Within r2SCAN, a gallium atom occupying an yttrium lattice site (GaY) in C-type Y2O3 (Wyckoff 8a site, 6-fold coordinated by O, mean neighbour distance 2.28 Å) (remark: this charge state isn't settled) is found to have a Ga local moment for q = +3 (PAW sphere) of -0.01 μ_B.